DFT results

Formula & Symmetry & System & Method & Calculated band gap [eV] & experimental value \\
\hline
TiGeO$_{4}$ & Cmmm & - & r²SCAN & 1.70 & - \\
LiSn$_{2}$As$_{2}$ & - & (11-20)-cut slab, about 8 Å thick & PBEsol & 0.00 & - \\
BaSeS & Cc & - & PBE & 1.09 & - \\
Ti3Ta2NbC6 & P2/m & - & AM05 & 0.00 & - \\
YAlN$_{2}$(11-20) surface & P3m1 & 3.4 Å film & PBE0@PBE & 3.33 & - \\
Hf$_{3}$ZrNb$_{4}$N$_{8}$ & P-6m2 & - & LDA & 0.00 & - \\
Cd$_{3}$Mg$_{2}$ZnS$_{4}$Se$_{2}$ & P3m1 & - & HSE06 & 2.51 & - \\
zinc telluride(110) surface & - & 8.7 Å film & HSE06@PBE & 2.53 & bulk ZnTe (F-43m): band gap = 2.2 eV (approximate) \\